Simulation summary

CaHfO3 with the perovskite structure ((110)-oriented film under -2% biaxial strain, Pnma phase, pseudocubic axes with a ≤ b, single domain, constant strain, T = 0 K) was studied in r2SCAN+rVV10 with PBEsol's Born charges and ε∞ (remark: not checked against measurements), where its lowest principal static dielectric constant equals 22.3, its middle eigenvalue of ε_static equals 23.5 and its ε_static (largest eigenvalue) equals 26.3.

Within LDA, perovskite CaTiO3 with 1 Ti replaced by Zr in a supercell of 8 formula units (stress-free, space group P1, pseudocubic axes a ≤ b ≤ c, single domain at 0 K and fixed strain) (remark: the same calculation in r2SCAN+rVV10 missed its lab check; the cell is polar, so this may be a frozen ferroelectric's response; r2SCAN+rVV10 overestimates undoped CaTiO3's permittivity) is found to have a lowest principal static dielectric constant of 138, a middle eigenvalue of ε_static of 183 and an ε_static (largest eigenvalue) of 229.

Mg-doped rutile TiO2 with 1 Mg replacing Ti and 1 O vacancy per 8 formula units (minimum-energy arrangement among those tried, cell and ions relaxed to zero stress, Cm, a ≤ b along the undistorted rutile axes, single-domain state, fixed cell, 0 K) was studied in r2SCAN+rVV10 with PBEsol's Born charges and ε∞ (remark: this method missed its lab check; undoped rutile TiO2 comes out much too soft), where its lowest principal static dielectric constant equals 66.1, its middle eigenvalue of ε_static equals 69.1 and its ε_static (largest eigenvalue) equals 101.

anatase TiO2 with 3 Si for Ti in 8 formula units (one quasi-random cell, stress-free, space group P2, the ideal anatase cell's axes a ≤ b, single domain at 0 K and fixed strain) was studied in LDA (remark: the same calculation in r2SCAN+rVV10 missed its lab check), where its lowest principal static dielectric constant equals 19.8, its middle eigenvalue of ε_static equals 22.7 and its ε_static (largest eigenvalue) equals 29.5.

SrTiO3 with the perovskite structure ((110) film clamped to the lattice of SrNbO3, space group Cc, pseudocubic axes a ≤ b, single domain at 0 K and fixed strain) was studied in r2SCAN+rVV10 with PBEsol's Born charges and ε∞ (remark: this method missed its lab check; the cell is polar, so this may be a frozen ferroelectric's response; omits the quantum motion that keeps real SrTiO3 non-polar), where its lowest principal static dielectric constant equals 40.6, its middle eigenvalue of ε_static equals 75.6 and its ε_static (largest eigenvalue) equals 121.

Within PBEsol, perovskite SrTiO3 with 1 Ti replaced by Zr in a supercell of 4 formula units ((111) film at 0% biaxial strain, space group P1, pseudocubic axes a ≤ b ≤ c, single domain at 0 K and fixed strain) (remark: the same calculation in r2SCAN+rVV10 missed its lab check; for one orientation of the dopants; the cell is polar, so this may be a frozen ferroelectric's response; omits the quantum motion that keeps real SrTiO3 non-polar) is found to have a lowest principal static dielectric constant of 50.7, a middle eigenvalue of ε_static of 86.4 and an ε_static (largest eigenvalue) of 108.

Within PBEsol, Al-doped rutile TiO2 with 2 Al replacing Ti and 1 O vacancy per 16 formula units (minimum-energy arrangement among those tried, cell and ions relaxed to zero stress, Cm, a ≤ b along the undistorted rutile axes, single-domain state, fixed cell, 0 K) (remark: the same calculation in r2SCAN+rVV10 missed its lab check; functionals disagree over twofold along one direction; functionals disagree on whether it's polar; the cell is polar, so this may be a frozen ferroelectric's response; undoped rutile TiO2 comes out much too soft) is found to have a lowest principal static dielectric constant of 71.0, a middle eigenvalue of ε_static of 154 and an ε_static (largest eigenvalue) of 292.

Within LDA, Ruddlesden-Popper Sr3Ti2O7 with 1 La for Sr and 1 Na for Sr in 2 formula units (lowest arrangement found, stress-free, space group P1, the ideal Ruddlesden-Popper cell's axes a ≤ b, single domain at 0 K and fixed strain) (remark: the same calculation in r2SCAN+rVV10 missed its lab check; the cell is polar, so this may be a frozen ferroelectric's response) is found to have a lowest principal static dielectric constant of 21.1, a middle eigenvalue of ε_static of 82.8 and an ε_static (largest eigenvalue) of 104.